DFT results

According to r²SCAN, the (110) face of HgCdSi2As4 [#82] has a surface energy of 0.58 J/m^2.